formula; space group; case; method; remark; volume per atom [Å³ per atom]
ordered FeS₀.₅Se₀.₅; P4mm; -; PBE+D3(BJ); doubtful; 17
Nb-Mo-Co compound NbMoCo₆; P4/mmm; -; DFT (PBE); -; 12
iron nickel silicide FeNi₃Si₈; Cmmm; -; GFN1-xTB (tight binding); -; 15
ordered Si₀.₅Ge₀.₅; P3m1; external pressure of 2 GPa; DFT (PBE); -; 22